gaseous FeCp(CO), name: carbonyl(cyclopentadienyl)iron; ωB97X-D3(BJ); minimum Fe–C distance between central atom and ligand: 1.825 Å; longest Fe(center)–C(ligand) distance: 2.318 Å; C–Fe–Cg angle (Cg = Cp ring centroid): 138 deg